First-principles data

Sc8SiAs3Te4 (R-3m), neutral silicon-on-tellurium antisite defect (site 2 of 2), 32-site supercell, all Δμ = 0 relative to the elemental phases by rVV10 (remark: doubtful: it includes the strain energy of another functional's geometry) => defect formation enthalpy ΔHf 1.25 eV